Calculated properties

crystal, symmetry, system, method, remark, mean electron effective mass [m_e]
Br3CdH3S, P1, constrained to the H3CdSI3 lattice, HLE16, -, 0.65
Ge7S2SeTe4, R3m, +1.6% biaxial strain in the (0001) plane, vdW-DF-C09, -, 0.25
Ba2NbO6Tl, R-3, uniaxial strain ε = -0.8% along [0001], LDA, -, 0.35
Hf2N2Se, P63/mmc, +1.6% biaxial strain in the (0001) plane, PBEsol, -, 0.44
BiNa5O5, C2/m, -, r2SCAN, -, 0.42
KAsHf2O6, Amm2, -, r2SCAN, -, 1.25
CaNiO3, P63mc, -, HSE06, -, 2.19
BGaN2, P3m1, -, rMS-RPBEl, -, 0.34
Cs3F6Sc, Fm-3m, constrained to the Cs3TbF6 lattice, PBEsol, -, 0.48
SrSn3Ti4O12, Amm2, -, PBEsol, doubtful, 1.15
BeMn3Te4, P-4m2, +0.75% uniaxial strain along [110], PBEsol, -, 4.76
ordered Cd0.2Hg0.2Zn0.6Se, Imm2, +2% biaxial strain parallel to (001), r2SCAN, -, 0.09